Within PBEsol, GaN: GaN with 1 Al and 2 H added, and 1 Ga removed, in charge state +2, structure e9ca60 is found to have an E_rel (start = 0) of -0.25 eV.